Formula; Case; Theory; Remark; Result
clean (110) facet of W; "reaction [C6H5N]H* + SiH3(NSi2H6) → [C6H5N]SiH3* + disilazane at a full inhibitor layer of aniline (bound by aniline → C6H6N* + ½ H2; 2.7 per nm²), lateral cell area 1.48 nm², under 10 Pa of gas"; transition-state theory on r²SCAN+rVV10; "not checked against measurements; from a constrained structure, not a true saddle; other bonds change too; with estimated vibrations"; "log10 of the net turnover frequency in s⁻¹ at 150 °C, neglecting competing reactions -0.1; log10 of the net turnover frequency in s⁻¹ at 250 °C, neglecting competing reactions -0.9; log10 of the net turnover frequency in s⁻¹ at 350 °C, neglecting competing reactions -1.5"
bare Cu(111); "triethylaluminium adsorbed on a full inhibitor layer of aniline (bound by aniline → C6H6N* + ½ H2; 5.4 per nm²), less one molecule per cell,, 1.48 nm² cell"; transition-state theory on rev-vdW-DF2//r²SCAN+rVV10; "not checked against measurements; with estimated vibrations"; "Arrhenius E_des for intact molecular desorption at 250 °C 0.52 eV; base-10 logarithm of the rate constant for desorption of the intact molecule in s⁻¹ at 150 °C 11.3; base-10 logarithm of the rate constant for desorption of the intact molecule in s⁻¹ at 250 °C 12.5"
a-HfO2 with a surface OH coverage of 6.7 per nm²; "reaction O-H* + Hf(OtBu)4 → O-Hf(OtBu)3* + tBuOH (Hf(OtBu)4 = tetrakis(tert-butoxo)hafnium) at a full inhibitor layer of (dimethylamino)trimethylsilane (bound by SiMe3(NMe2) + H* → SiC3H9* + C2H7N; 2.5 per nm²), lateral cell area 1.19 nm², under 10 Pa of gas"; transition-state theory on rev-vdW-DF2//r²SCAN+rVV10; "not checked against measurements; a surface atom is drawn up, over an unknown barrier; an unconfirmed saddle; one patch of a glass that a learned potential made; the top may be a constrained point on the way into the layer; with estimated vibrations"; "log10(k_rev/s⁻¹) at 250 °C 11.4; decadic logarithm of the reaction probability per incident molecule at 250 °C -17.7"
bare TiN(100); "reaction Ru(acac)2(CO)2 → C12H13O6Ru* + H* (by C-H scission, with the H going to the surface's N; Ru(acac)2(CO)2 = bis(acetylacetonato)dicarbonylruthenium), 1.78 nm² cell"; RPBE//r²SCAN+rVV10; "r2SCAN+rVV10 missed its lab check on barriers; the adsorbed molecule has a nearly broken bond"; activation barrier from the adsorbed state 1.79 eV
clean (0001) facet of Ru; "reaction [C2H3O2]* + Ru(acac)2(CO)2 → [C2H3O2]Ru(acac)2(CO)* + CO (Ru(acac)2(CO)2 = bis(acetylacetonato)dicarbonylruthenium) at a full inhibitor layer of acetic acid (bound by AcOH → C2H3O2* + ½ H2; 7.6 per nm²), less one molecule per cell,, lateral cell area 1.57 nm², under 10 Pa of gas"; transition-state theory on optB88-vdW//r²SCAN+rVV10; "not checked against measurements; an unconfirmed saddle; the top may be a constrained point on the way into the layer; with estimated vibrations"; "Arrhenius activation energy of the surface reaction starting from the adsorbed state at 250 °C 2.74 eV; log10[k(250 °C)/s⁻¹] for the adsorbed precursor state reacting -15.0; log10(k_rev/s⁻¹) at 250 °C 3.0; decadic logarithm of the reaction probability per incident molecule at 250 °C -24.2"
amorphous SiO2 bearing 4.1 fluorine atoms per square nanometer; reaction MoOCl4 → MoOCl4* (with its Mo=O added across a bond of the surface's Si, which opens), lateral cell area 1.45 nm², under 10 Pa of gas; transition-state theory on optB88-vdW//r²SCAN+rVV10; "r2SCAN+rVV10 missed its lab check on sticking probabilities; a higher saddle may lie on the way; one patch of a glass that a learned potential made; the product can fall back, so it assumes a further step that takes 1 s; the slab has a lower form; with estimated vibrations"; "log10 of the net turnover frequency in s⁻¹ at 150 °C, neglecting competing reactions -12.3; log10 of the net turnover frequency in s⁻¹ at 250 °C, neglecting competing reactions -12.6; log10 of the net turnover frequency in s⁻¹ at 350 °C, neglecting competing reactions -12.9; log10 of the net turnover frequency in s⁻¹ at 450 °C, neglecting competing reactions -13.0"